{"formula": "Fe6PbSi", "sg": "P4/mmm", "xc": "PBEsol+DMFT", "largest lasting moment of a d shell in the paramagnet [μB]": 2.371, "largest instantaneous moment of a d shell [μB]": 2.611}
{"formula": "Ga2InNi3Fe3Nb3", "sg": "Imm2", "xc": "PBEsol+DMFT", "largest lasting moment of a d shell in the paramagnet [μB]": 1.139, "largest instantaneous moment of a d shell [μB]": 1.968, "mass enhancement of the quasiparticles": 2.392}
{"formula": "CoPt2Mg", "sg": "C2/m", "xc": "PBEsol+DMFT", "largest lasting moment of a d shell in the paramagnet [μB]": 1.665, "largest instantaneous moment of a d shell [μB]": 1.919, "mass enhancement of the quasiparticles": 5.095}
{"formula": "Mg2VI6", "sg": "P-31m", "xc": "PBEsol+DMFT", "largest lasting moment of a d shell in the paramagnet [μB]": 3.014, "largest instantaneous moment of a d shell [μB]": 3.102}
{"formula": "GaCo5", "sg": "Cmmm", "xc": "PBEsol+DMFT", "largest lasting moment of a d shell in the paramagnet [μB]": 0.636, "largest instantaneous moment of a d shell [μB]": 1.559, "mass enhancement of the quasiparticles": 2.058}
{"formula": "NbTiBa2O6", "sg": "Fm-3m", "case": "under 2 GPa", "xc": "PBEsol+DMFT", "largest lasting moment of a d shell in the paramagnet [μB]": 0.148, "largest instantaneous moment of a d shell [μB]": 1.426, "mass enhancement of the quasiparticles": 1.250}
{"formula": "PdSr3As4", "sg": "Immm", "xc": "PBEsol+DMFT", "largest lasting moment of a d shell in the paramagnet [μB]": 0.003, "largest instantaneous moment of a d shell [μB]": 0.722, "mass enhancement of the quasiparticles": 1.010}
{"formula": "Sc5Co4Pd", "sg": "P4/mmm", "xc": "PBEsol+DMFT", "largest lasting moment of a d shell in the paramagnet [μB]": 0.234, "largest instantaneous moment of a d shell [μB]": 1.420, "mass enhancement of the quasiparticles": 1.353}